[PBEsol] Fe2IrRh3Pt3 (Cm) (remark: not the ground state): avg. distance from Ir to its 12 NNs = 2.674 Å, avg. distance from Rh to its 12 NNs = 2.687 Å
[MACE-MPA-0 (machine-learned potential)] HfRh4Zn2Si (P4/mmm), aluminum atom occupying a silicon lattice site (Al_Si), sublattice concentration 1/4: substitution energy = -0.58 eV
[LDA] Ag6Al (I4/mmm): N(E) within ~0.2 eV of E_F = 0.267 states/eV per atom
[rev-vdW-DF2] tetradymite-type Sb2SeTe2, germanium atom occupying a selenium lattice site (Ge_Se), sublattice concentration 1/7: theoretical E_gap (HOMO-LUMO) = 0.000 eV